DFT results

## BaCaW2O8 (I-4), In substituting for Ca, 1 in 4
DFT-PBE results
total spin magnetic moment of the cell: 0.999 μ_B
maximum local spin moment: 0.435 μ_B

## IrLi2O6Re (#148), neutral missing Re atom, 40-atom simulation cell
revPBE results
total spin magnetic moment of the cell: 5 μ_B
maximum local spin moment: 0.717 μ_B

## O5PSb (#15), F at the O position (site 3 of 3), 1 out of 20
DFT-HSE06 results
remark: doubtful: the run may have ended in a false, metastable or unconverged electronic or spin state
total spin magnetic moment of the cell: 0.981 μ_B

## BiNa3O4 (#13), neutral missing Bi atom, 32-atom simulation cell
DFT-PBEsol results
total spin magnetic moment of the cell: 5.001 μ_B
maximum local spin moment: 0.834 μ_B

## AlGaP2 (#8), neutral missing P atom (site 3 of 6), 36-atom simulation cell
DFT-PBEsol results
remark: doubtful: the moment doesn't fit the electron count, so bands are partly filled on this k-mesh
total spin magnetic moment of the cell: 0.772 μ_B
maximum local spin moment: 0.094 μ_B

## CdSnO3 (R32), neutral Sn vacancy, 30-atom cell
DFT-PBEsol results
total spin magnetic moment of the cell: 4 μ_B
maximum local spin moment: 0.477 μ_B

## InN2Sc (#166), neutral missing Sc atom, biaxially strained by -2% in the (0001) plane ({111} in cubic notation), cell of 28 atoms
DFT-PBEsol results
total spin magnetic moment of the cell: 0.964 μ_B
maximum local spin moment: 0.070 μ_B

## half-Heusler TiPtSn (F-43m), La substituting for Ti, 1 in 8
DFT-PBEsol results
remark: doubtful
total spin magnetic moment of the cell: 0.364 μ_B
maximum local spin moment: 0.038 μ_B

## Ge2HfO8Zr (#82), N at the O position (site 2 of 2), 1 out of 16
DFT-PBEsol results
total spin magnetic moment of the cell: 1 μ_B
maximum local spin moment: 0.520 μ_B

## GeN4Si2 (#11), vanadium at the Si position (site 1 of 2), 1 out of 8
DFT-PBE results
total spin magnetic moment of the cell: 1 μ_B
maximum local spin moment: 1.024 μ_B

## GaTe, neutral Ga-on-Te antisite in a sheet, 36-atom cell
PW91 results
remark: doubtful
total spin magnetic moment of the cell: 0.999 μ_B

## ZrTiO4 (Pmc21), Cl substituting for O (next to 2 Zr), 1 in 16
DFT-PBE results
remark: doubtful: the moment doesn't fit the electron count, so bands are partly filled on this k-mesh
total spin magnetic moment of the cell: 0.778 μ_B
maximum local spin moment: 0.135 μ_B

## Li4PbSe2I2 (P4/mmm), neutral Pb-on-I antisite (8-fold site), 36-atom cell
DFT-PBEsol results
remark: doubtful: the moment doesn't fit the electron count, so bands are partly filled on this k-mesh
total spin magnetic moment of the cell: 2.862 μ_B
maximum local spin moment: 1.554 μ_B

## rhombohedral In2O3, Cd at the In position, doped with 12.5% cadmium
DFT-r2SCAN results
total spin magnetic moment of the cell: 0.996 μ_B
maximum local spin moment: 0.149 μ_B

## Al8As7Bi (#25), neutral missing Al atom (site 3 of 6), 32-atom simulation cell
DFT-HSE06 results
remark: doubtful
total spin magnetic moment of the cell: 0.001 μ_B
maximum local spin moment: 0.010 μ_B

## 2H-S2Sn, Sb at the Sn position, 1 out of 9
mBJ results
total spin magnetic moment of the cell: 0.926 μ_B
maximum local spin moment: 0.130 μ_B

## Li2NbO6Ta (#146), neutral missing Nb atom, 40-atom simulation cell
DFT-PBEsol results
total spin magnetic moment of the cell: 5 μ_B
maximum local spin moment: 0.818 μ_B

## GeO4Sn (#119), In at the Sn position, 1 out of 5
DFT-r2SCAN results
total spin magnetic moment of the cell: 1 μ_B
maximum local spin moment: 0.152 μ_B

## perovskite F3KNi, Ba at the K position, doped with 12.5% barium
DFT-PBEsol results
remark: doubtful: the cells may be in different spin or electronic states, so their differences needn't come from the stated change
total spin magnetic moment of the cell: 15 μ_B

## tetragonal scheelite BiO4V (#88), Cl at the O position, doped with 3.12% chlorine
r²SCAN+rVV10 results
total spin magnetic moment of the cell: 1 μ_B

## BrClH2Sr2 (#99), Se at the Cl position, 1 out of 4
RPBE results
total spin magnetic moment of the cell: 0.999 μ_B
maximum local spin moment: 0.367 μ_B

## rutile O2V, neutral missing O atom, 24-atom simulation cell
DFT (LDA) results
remark: doubtful
total spin magnetic moment of the cell: 2.983 μ_B

## W3MoS4Se4 (Pmm2), neutral W-on-S antisite (next to 1 Mo and 2 W), 24-atom cell
DFT (LDA) results
total spin magnetic moment of the cell: 2 μ_B
maximum local spin moment: 1.392 μ_B

## GeSi15 (#156), P at the Si position (site 1 of 15), 1 out of 45
DFT (LDA) results
remark: doubtful
total spin magnetic moment of the cell: 0.006 μ_B
maximum local spin moment: 0.000 μ_B